ωB97X-D3(BJ) gives the gas-phase reaction Hf(CH3O)3Cp + SiH3OH → Hf(OSiH3)(CH3O)2Cp + CH3OH (second reactant: a molecular model of a lone silanol, in its smallest model; surface modeled: silica) a new Hf–O bond length in the first product of 1.97 Å, a Mayer's bond order for the new hafnium-oxygen bond in the first-listed product of 0.92, a q_Hf (Hirshfeld, product 1) of 0.75 e, a newly formed H–O bond distance in product 2 of 0.96 Å and a Mayer bond order of the new H-O bond in the second product of 0.98.

ωB97X-D3(BJ) predicts that the gas-phase reaction Hf(CH3)2Cp2 + Si(OH)(NH2)3 → Hf(OSi(NH2)3)(CH3)2Cp + CpH (second reactant: a molecular model of a silanol on nitride; surface modeled: silicon nitride) has a new Hf–O bond length in the first product of 1.95 Å, a Mayer's bond order for the new hafnium-oxygen bond in the first-listed product of 1.00, a q_Hf (Hirshfeld, product 1) of 0.68 e, a newly formed H–C bond distance in product 2 of 1.11 Å and a Mayer bond order of the new H-C bond in the second product of 0.92.

B3LYP-D4/C-PCM predicts that the intermediate in the aqueous cleavage of the Hf-O bond of Hf(OH)3-OY(OH)2(H2O) (a cluster model of doped or mixed HfO2) by HCl (3 further explicit waters, etchant at 1 mol/L, its parts already together, a path on which the metal first binds the new group; at this point: with the bond whole and a new group other than water on the metal) has a hafnium–oxygen separation along the bond to the leaving group of 2.171 Å, a d(Hf–Cl) of the new bond of 2.662 Å and a ∠(new bond, bond to LG) of 83 deg.

ωB97X-D3(BJ) gives the reactant complex of the gas-phase reaction Hf(CH3O)3Cp + B(OH)(OSiH3)2 → Hf(OB(OSiH3)2)(CH3O)2Cp + CH3OH (singlet; second reactant: a molecular model of boron's hydroxyl; surface modeled: silica) a Hf–O separation for the bond that undergoes scission in the reaction of 1.95 Å, a Mayer bond order of the reaction's scissile Hf–O bond of 1.05, a H–O separation for the bond that undergoes scission in the reaction of 0.96 Å, a Mayer bond order of the reaction's scissile H–O bond of 0.89, a r(Hf–O) for the bond made in the reaction of 2.23 Å and a MBO of the Hf–O bond that forms in the reaction of 0.47.

B3LYP-D4/C-PCM gives Hf(OH)3–OZr(OH)3 in an aqueous environment (initial state, bond at the dash not yet attacked) a hafnium–oxygen separation along the bond to the leaving group of 1.969 Å.

ωB97X-D3(BJ) predicts that the transition state of the gas-phase reaction HfCpCl3 + HOSiH2OSiH2OH → Hf(OSiH2OSiH2OH)Cl3 + CpH (singlet path, step 1 of 2; path: direct proton transfer from the second OH; second reactant: a molecular model of a pair of neighbouring silanols; surface modeled: silica) has a r(Hf–O) for the bond made in the reaction of 2.32 Å, a MBO of the Hf–O bond that forms in the reaction of 0.35, a r(H–C) for the bond made in the reaction of 1.40 Å, a MBO of the H–C bond that forms in the reaction of 0.48, a r(H–O) for the bond made in the reaction of 2.95 Å and a MBO of the H–O bond that forms in the reaction of 0.00.

ωB97X-D3(BJ) predicts that gaseous Hf(OH)2 (name: dihydroxohafnium) has a distance from central Hf to ligand O of 1.913 Å and a θ(O–Hf–O) of 146 deg.

B3LYP-D4/C-PCM gives the transition state in the aqueous cleavage of the Hf-O bond of Hf(OH)3-OZr(OH)3 (a cluster model of doped or mixed HfO2) by OH⁻ (3 further explicit waters, etchant at 1 mol/L, hydrolysis; at this point: Hf-O breaks) a hafnium–oxygen separation along the bond to the leaving group of 3.328 Å and a magnitude of the imaginary vibrational frequency of 54 cm⁻¹.